First-principles data

Ni2Ge (P-62m) was studied in WC, where its density of states within about 0.2 eV of the Fermi level equals 0.336 states/eV per atom.